Calculated properties

We ran r2SCAN on HSE06 geometries on Rhᵢ in GaN (charge state +1, S = 1, approximately C_3v symmetry) and found that its sum of Ga atomic spin populations is 0.09 electrons, its sum of N atomic spin populations is 0.56 electrons and its sum of Rh atomic spin populations is 1.35 electrons.